Simulation summary

Crystal  System  Method  Remark  Activation energy from the adsorbed reactant [eV]  Reverse activation energy relative to the separately adsorbed products [eV]
CH3OH* dissociation to CH3O* and H* on the Mo(321) surface at a Cp precoverage of 2.4 nm⁻²  slab area 1.67 × 10⁻¹⁴ cm² per cell  optB88-vdW//rev-vdW-DF2  the same calculation in rev-vdW-DF2 missed its lab check on clean surfaces' barriers; the layer has a lower arrangement that the search missed  0.27  1.98